First-principles data

[WC] cubic CaTiO3: calculated minimum direct band gap = 2.327 eV [observed: CaTiO3 (orthorhombic perovskite, Pnma): smallest direct gap = 3.5 eV (Gamma-Gamma, approximate)]
[rev-vdW-DF2] Sr2NbTiO6 in P4/mmm, +1.5% biaxial strain in the (100) plane: cell volume per atom = 13.1 Å^3/atom
[PBE+D3(BJ)] InAl3N4 in P3m1, at 15 GPa: conduction-band effective mass = 0.37 m₀
[DFT-LDA] VFe2Al in Fm-3m, -4.5% uniaxial strain along [001], other dimensions held (remark: without LO-TO splitting): ω_max(Γ) = 447 cm-1
[revPBE] Mg2PdZn in P4/mmm (remark: without LO-TO splitting): ω_max(Γ) = 263 cm-1
[MACE-MPA-0+D3(BJ) (machine-learned potential)] 1T-HfSe2 in P-3m1, -3% biaxial strain in the (0001) plane (remark: without LO-TO splitting): ω_max(Γ) = 226 cm-1
[GGA-PBEsol] CdZn3S2Te2 in Cmm2, -1% biaxial strain in the (010) plane: strain energy per atom = 1.746 meV per atom, average of the two in-plane principal stresses (tension taken as positive) = -1.009 GPa
[rVV10] CaSrZrSnO6 in F-43m: calculated minimum direct band gap = 3.620 eV
[HSE] ScAlN2 in P3m1, +1.5% uniaxial strain along [0001]: calculated bandgap energy = 4.40 eV
[SevenNet-0 (machine-learned potential)] ZrTi2 in P6/mmm (remark: without LO-TO splitting): ω_max(Γ) = 135 cm-1
[GGA-PBEsol] Sn4S2SeTe, sheet: VBM depth below vacuum = 4.16 eV
[mBJ] AlBN2 in P3m1, at 4 GPa: orientationally averaged effective hole mass (harmonic average) = 0.882 m₀